Task: estimate the r²SCAN+rVV10 result for ordered Mg₀.₄Cd₀.₆Se in I4̄m2 (-0.5% equibiaxial strain in (001)).
Answer: strain energy per atom 0.180 meV atom⁻¹ and average in-plane normal stress (+ tensile, − compressive) -0.211 GPa

Task: estimate the WC result for Ca2Si in Fm-3m (+1.5% uniaxial strain along [001]).
Answer: strain energy per atom 1.632 meV atom⁻¹ and stress along the uniaxial loading direction (positive for tension) 1.177 GPa